First-principles data

Formula  Space group  experiment  Theory  Formation enthalpy [eV atom⁻¹]
Ga1 Pt3 Zn2  Pmmm, orthorhombic  -  optB86b-vdW  -0.56
YZr2Co3Sb2Te  P3m1  -  DFT-r2SCAN  -0.74
Cu2 O3 Si1  Cmc2₁, orthorhombic  -  DFT-HSE06  -1.59
Br1 F1 Pb1  P4/nmm, tetragonal  -  DFT-r2SCAN  -1.86
BaMg2Cd2Te5  P-4m2  -  DFT-r2SCAN  -1.03
Cd2 I1 Sb1  Pna2₁, orthorhombic  -  r2SCAN+rVV10  -0.27
Cr1 Nd1 S3  P2₁/c, monoclinic  -  DFT-r2SCAN  -1.64
Li4 O5 Te1  I4/m, tetragonal  -  DFT-r2SCAN  -1.89
B1 O3 Sc1  R32, rhombohedral  -  DFT-r2SCAN  -3.25
ScW2C3  P63/mmc  -  DFT-PBEsol  -0.15
Li2 Te1  P6₃/mmc, hexagonal  Li2 Te1 (Fm-3m): formation enthalpy = -85 kcal/mol (298 K)  HSE06+D3  -1.09
Rb6Sn2O7  P21  -  DFT-r2SCAN  -1.65